Computed values

At the r²SCAN level, MnCo$_6$Si in Amm2, No. 38 shows a net magnetization of 1.74 μB per atom.